DFT results

RPBE//r2SCAN+rVV10 run on initially bare monoclinic WO3 (001) surface at a HCl coverage of 3.7 nm⁻², removal of one surface atom as H2O(g), surface area of 1.08 nm² per cell (remark: not checked against measurements; an upper bound) finished: energy of removal at the most favourable site found, using surface ligands where any are needed = 1.21 eV
HSE06//r2SCAN+rVV10 run on S-covered Ge(100) at 1.6 S atoms/nm², starting from the clean p(2×2) buckled-dimer surface, removal of one surface atom as Ge(g), surface area of 1.28 nm² per cell (remark: not checked against measurements; a rebuilt layer, which a real surface needn't reach; an upper bound) finished: energy of removal at the most favourable site found, using surface ligands where any are needed = 4.33 eV
rev-vdW-DF2//r2SCAN+rVV10 run on rearranged hydroxyl-terminated (OH) hexagonal La2O3(0001) slab after HF adsorption at 3.3 molecules nm⁻², removal of one surface atom as H2O(g), surface area of 1.20 nm² per cell (remark: not checked against measurements; a rebuilt layer, which a real surface needn't reach; an upper bound) finished: energy of removal at the most favourable site found, using surface ligands where any are needed = 1.38 eV
RPBE//r2SCAN+rVV10 run on ZrN (100) surface, bare before adsorption, with 2.4 × 10¹⁴ F atoms/cm² adsorbed, removal of one surface atom as ZrF(g), surface area of 0.84 nm² per cell (remark: not checked against measurements; an upper bound) finished: energy of removal at the most favourable site found, using surface ligands where any are needed = 7.32 eV
r2SCAN+rVV10 run on W(110) precovered with 0.5 ML O in threefold hollow sites (2×1), with 7.1 Cl/nm² then adsorbed, removal of one surface atom as WO2Cl2(g), surface area of 1.13 nm² per cell (remark: not checked against measurements; a rebuilt layer, which a real surface needn't reach; an upper bound) finished: energy of removal at the most favourable site found, using surface ligands where any are needed = 4.35 eV
RPBE//r2SCAN+rVV10 run on rutile SnO2 with 4.7 substitutions per nm² (2 Br for one O) on its originally clean (110) facet, removal of one surface atom as SnBr4(g), surface area of 1.29 nm² per cell (remark: not checked against measurements; an upper bound; sensitive to the slab's thickness) finished: energy of removal at the most favourable site found, using surface ligands where any are needed = -2.30 eV
r2SCAN+rVV10 run on initially bare GaAs(110), after adsorbing 1.5 H per nm², removal of one surface atom as GaH(g), 1.35 nm² cell (remark: not checked against measurements; an upper bound) finished: energy of removal at the most favourable site found, using surface ligands where any are needed = 3.81 eV
r2SCAN+rVV10 run on initially adsorbate-free p(2×2) buckled-dimer Si0.5Ge0.5(100), bearing 4.9 adsorbed H atoms per nm², removal of one surface atom as GeH(g), surface area of 1.23 nm² per cell (remark: not checked against measurements; an upper bound; one random arrangement of the alloy) finished: energy of removal at the most favourable site found, using surface ligands where any are needed = 5.96 eV
rev-vdW-DF2//r2SCAN+rVV10 run on SrTiO3(001) (tetragonal, SrO-terminated), starting from the bare surface, with 2.5 O per square nanometre exchanged for 2 F apiece, removal of one surface atom as TiF4(g), surface area of 1.21 nm² per cell (remark: not checked against measurements; an upper bound) finished: energy of removal at the most favourable site found, using surface ligands where any are needed = 8.11 eV
HSE06//r2SCAN+rVV10 run on Cu2O(111) (initially clean) + 2.4 HCl(ads) per nm², removal of one surface atom as CuCl(g), surface area of 1.24 nm² per cell (remark: not checked against measurements; a rebuilt layer, which a real surface needn't reach; an upper bound) finished: energy of removal at the most favourable site found, using surface ligands where any are needed = 2.78 eV
RPBE//r2SCAN+rVV10 run on AlN(10-10) terminated by one NH2 per top Al and one H per top N, loaded with 8.6 HF/nm², removal of one surface atom as AlF3(g), surface area of 0.93 nm² per cell (remark: not checked against measurements; a rebuilt layer, which a real surface needn't reach; an upper bound) finished: energy of removal at the most favourable site found, using surface ligands where any are needed = 2.85 eV
rev-vdW-DF2//r2SCAN+rVV10 run on silver (111) surface, bare before adsorption, with 10.4 × 10¹⁴ Br atoms/cm² adsorbed, removal of one surface atom as AgBr(g), surface area of 0.86 nm² per cell (remark: not checked against measurements; a rebuilt layer, which a real surface needn't reach; an upper bound) finished: energy of removal at the most favourable site found, using surface ligands where any are needed = 1.80 eV